ωB97M-V//r²SCAN+rVV10 run on amorphous HfO2 with 6.7 OH per nm², reaction OH* + toluidine → C7H8N* + H2O (toluidine = p-toluidine), 1.19 nm² cell (remark: not checked against measurements; one patch of a glass that a learned potential made) finished: reaction energy to the adsorbed products, relative to the separated reactants = -0.45 eV, reaction energy between isolated reactants and isolated products = 0.43 eV, annealed-surface reaction energy, separated reactants to separated products = 0.17 eV, byproduct desorption energy, E_des = 0.89 eV